Computed values

Compound & Space group & System & Method & Remark & Result \\
\hline
B-Ta2O5 & C2/c & Sc on Ta's site & DD-RSH-CAM & less sure for a partly filled d or f shell & trap level E_t − E_v (−/0) 1.66 eV; trap depth E_c − E_t (−/0) 3.99 eV; trap level E_t − E_v (2−/−) 2.06 eV; trap depth E_c − E_t (2−/−) 3.59 eV \\
organosilicate glass (SiCOH) with two methyl groups to three Si (modelled as Si27C18O45H54) & - & reaction Si-CH3 + HCl → Si-Cl + CH4 of one molecule with one Si-CH3 bond, at one 1.84 Å bond picked for a low transition state, with the attacked Si bonded to 3 O and 1 C, and the leaving C to 3 H and 1 Si at angles of 109°, 112° and 112° to the bond & r2SCAN+rVV10 & this method missed its lab check on reaction energies; the glass is a bond-switching model & ΔG_r (byproduct removed to the gas phase, T = 25 °C, p_i = 1 bar for every gas) -1.02 eV; ΔG_r (byproduct removed to the gas phase, T = 400 °C, p_i = 1 bar for every gas) -0.97 eV; ΔG_r (byproduct removed to the gas phase, T = 900 °C, p_i = 1 bar for every gas) -0.89 eV \\
the gas-phase dissociative electron attachment e⁻ + AcOEt → OEt + CH3CO⁻ & - & parent molecule: ethyl acetate & ωB97M-V//ωB97X-D3(BJ) & not checked against measurements; a structure keeps a stray imaginary mode & minimum energy thermochemically required for the reaction at 0 K 3.78 eV \\
amorphous HfO2 with 6.7×10¹⁴ OH/cm² & - & (cyclopentadienyl)tris(dimethylamido)hafnium adsorbed on a full inhibitor layer of methanesulfonic acid (bound by MeSO3H + OH* → CH3SO3* + H2O; 4.2 per nm²), 1.19 nm² slab cell, gas phase at 10 Pa & transition-state theory on optB88-vdW//r2SCAN+rVV10 & not checked against measurements; one patch of a glass that a learned potential made; with estimated vibrations & base-10 logarithm of the equilibrium fractional coverage of the intact adsorbate at 250 °C, without reactions -6.6 \\
amorphous In-Ga-Zn-O (In:Ga:Zn = 5:1:3) & - & In atom (bonded to 6 O; 3.95 Å from the defect) at an O vacancy (charge 0; the missing O was bonded to 1 Ga and 2 Zn; nearest metals Ga at 1.6 Å, Zn at 1.7 Å, Zn at 1.8 Å, In at 3.0 Å and Ga at 3.4 Å) & HSE06 on r2SCAN geometries & such values missed their lab check, which had only other elements; a learned potential made the glass & quadrupole coupling constant C_Q of ¹¹⁵In -140 MHz \\
SiFI(ads) → SiF(ads) + I(ads) on Si-terminated tetragonal MoSi2(112) & - & - & harmonic transition-state theory on r2SCAN+rVV10//rev-vdW-DF2 & the same calculation in rev-vdW-DF2 missed its lab check on barriers; the surface itself rearranges & log10 of the backward rate constant in site⁻¹ s⁻¹ at 300 °C and unit coverages 8.8 \\
the (11-25)[1-100] symmetric tilt grain boundary in hcp Re & - & - & PBEsol + SOC + Landauer transport & the same calculation in r2SCAN missed its lab check & Sharvin-corrected specific resistance 1.36 fΩ m²; 1 − T̄ (T̄ = mean electron transmission probability) 57.7 %; Landauer conductance per unit area 0.4258 ×10¹⁵ S/m² \\
bare C54-TiSi2(001) & - & reaction HfCp2Me2 → Hf(C5H5)2Me* + Me* (with further changes of bonds; HfCp2Me2 = bis(cyclopentadienyl)dimethylhafnium), 1.57 nm² cell & r2SCAN+rVV10 & this method missed its lab check on barriers; a lower path may exist; the slab has a lower form & energy of the transition state with respect to the separated reactants -0.72 eV \\
single Ru adatom on uncoated TaC(100) & - & - & transition-state theory on r2SCAN+rVV10 & this method missed its lab check on barriers; only a scale, as the barrier is under 3 kT & single-path hopping rate in the most favorable direction at 400 °C 2.9e+10 s⁻¹ \\
gas-phase reaction Bi(OtBu)3 + H2O → Bi(OH)(OtBu)2 + tBuOH & - & - & r2SCAN-D4//PBE0-D3(BJ) & not checked against measurements & reaction enthalpy at 298 K 0.3 kJ mol⁻¹ \\
gaseous BMe2(OSiH3) & - & name: dimethyl(siloxy)borane & ωB97M-V//ωB97X-D3(BJ) & - & C 2p character of the orbital vacated on vertical ionization 44 %; O 2p character of the orbital vacated on vertical ionization 30 %; H 1s character of the orbital vacated on vertical ionization 11 %; B 2p character of the orbital vacated on vertical ionization 8 %; root-mean-square (RMS) radius of the orbital from which the electron is removed in vertical ionization 1.9 Å \\
a-Si3N4 surface model with 4.3 NH2 sites and 4.3 NH sites per nm² & - & etch step (*N)3Si(NH2) + HF(g) → (*N)2SiF(NH2) + *NH (HF breaking the Si-N back bond), initial d(Si-N) = 1.72, 1.75, 1.77, 1.77 Å at the reacting Si, 1.77 Å bond broken, cell area 1.16 nm² & rev-vdW-DF2//r2SCAN+rVV10 & r2SCAN+rVV10 missed its lab check on barriers; a higher saddle may lie on the way; its edge-sharing tetrahedra may be unusually reactive; one patch of a glass that a learned potential made; one site of one small amorphous model; the saddle covers only a later part of the step; the surface is metastable, as it has a lower form & E_a (from the adsorbed state) 1.86 eV; energy of the transition state with respect to the infinitely separated reactants 0.89 eV \\
clean Si(001)-(2×1) with its surface layer replaced by Sb & - & reaction In (adatom) + Sb (top layer) → In (top layer) + Sb (adatom) (an adatom's exchange into the top layer), 2.36 nm² surface cell & r2SCAN+rVV10 & its electronic state is in doubt & zero-point energy correction to the activation energy 0.00 eV; zero-point vibrational contribution to the energy of reaction 0.01 eV \\
a-TiO2 & - & reaction Ti-O + HF → Ti-F + H-O of one molecule with one Ti-O bond, single reaction site picked for a low TS: breaking bond 1.78 Å, first shell of attacked Ti 5 O, first shell of leaving O 2 Ti, angle at leaving atom 131° & r2SCAN+rVV10 & a learned potential made the glass; other bonds change too; the energy may include a settling of the glass & zero-point energy correction to the pre-reaction complex energy (relative to the free gas and the empty glass) 0.06 eV \\
SiCl4 adsorbed on a bare AlN(10-10) slab & - & coverage 1.08 per nm², reacted: split into SiCl3 (on Al and N) and Cl (on Al), 1 Si-Cl bond opened & rev-vdW-DF2//r2SCAN+rVV10 & not checked against measurements; other products may be lower & adsorption energy with surface reaction, referenced to the gas-phase molecule (exothermic negative) -3.29 eV \\
Cu2O(100) with a bridging OH density of 5.6 nm⁻², as a model of the native oxide on Cu & - & reaction RuCpEt(CO)2 → Ru(C5H5)Et(CO)* + CO (RuCpEt(CO)2 = dicarbonyl(cyclopentadienyl)(ethyl)ruthenium), 1.43 nm² slab cell, gas phase at 10 Pa & transition-state theory on r2SCAN+rVV10 & this method missed its lab check on sticking probabilities; a lower path may exist; with estimated vibrations & log10(ν / s⁻¹) of the reaction out of the adsorbed state at 250 °C 12.0; log10 k_fwd (k_fwd in s⁻¹, adsorbed reactant) at 250 °C -4.5 \\
surface dissociation step CoH(PF3)2* + * → Co(PF3)2* + H* on Al/Co-terminated CoAl(110) & - & - & r2SCAN+rVV10//rev-vdW-DF2 & the same calculation in rev-vdW-DF2 missed its lab check; the saddle has no imaginary mode on a rigid slab; the slab's lower magnetic state isn't used & activation barrier relative to the adsorbed reactant 0.19 eV \\
(01-12) facet of InF3 & - & reaction In* + 3 F* + 2 Hhfac(g) → In vacancy + InF(hfac)2(g) + 2 HF(g) at a top In atom (originally bonded to 6 F), 1.17 nm² surface cell & ωB97M-V//r2SCAN+rVV10 & r2SCAN+rVV10 missed its lab check on which materials etch & net reaction energy per atom removed 3.52 eV \\
gas-phase protolysis IrCp(CO)2 + HI → IrI(CO)2 + CpH & - & - & r2SCAN-D4//ωB97X-D3(BJ) & the same calculation in ωB97M-V missed its lab check on transition metals' reaction enthalpies & enthalpy of reaction at 298 K 65.6 kJ mol⁻¹ \\
surface dissociation step AlH2F* + * → AlH2* + F* on Al/Ir-terminated IrAl(110) & - & - & r2SCAN+rVV10//rev-vdW-DF2 & the same calculation in rev-vdW-DF2 missed its lab check; the saddle has no imaginary mode on a rigid slab & apparent activation barrier, referenced to the gas-phase reactant -2.49 eV \\
CaF2-type cobalt disilicide & - & germanium–vacancy complex (Ge_Si–Va_Si), most stable configuration on the diffusion path & r2SCAN & a rival form or path lies close; not checked against measurements & Ω_rel -1.8 Å³ \\
Ru(0001) surface with a 1/4 ML p(2×2) oxygen adlayer in hcp hollow sites & - & C atom (bonded to 3 H and S) of intact adsorbed MeSH, at a coverage of 0.99/nm² & RPBE ΔSCF on r2SCAN+rVV10 geometries & its lab check passed, but had no case like this & E_B(C 1s) (E_F = 0, calibrated to one experimental line) 284.84 eV \\
rearranged configuration of a-SiO2 with surface OH after HCl adsorption at 4.1 molecules/nm² & - & removal of one surface atom as H2O(g), 1.45 nm² surface cell & rev-vdW-DF2//r2SCAN+rVV10 & not checked against measurements; a rebuilt layer, which a real surface needn't reach; an upper bound; one patch of a glass that a learned potential made & lowest removal energy found among the sites, with any ligands supplied by the surface 0.83 eV \\
gas-phase oxidative addition of NH3 to Pt(CH3)2 to form PtH(CH3)2(NH2) & - & - & transition-state theory with Eckart tunneling on r2SCAN-D4//ωB97X-D3(BJ) & the same calculation in ωB97M-V missed its lab check on rates; may be far slower at low pressure & log10 k at 100 °C (high-pressure limit, k in cm³ molecule⁻¹ s⁻¹) -20.2; log10 k at 200 °C (high-pressure limit, k in cm³ molecule⁻¹ s⁻¹) -18.8; log10 k at 300 °C (high-pressure limit, k in cm³ molecule⁻¹ s⁻¹) -17.8; log10 k at 400 °C (high-pressure limit, k in cm³ molecule⁻¹ s⁻¹) -17.0 \\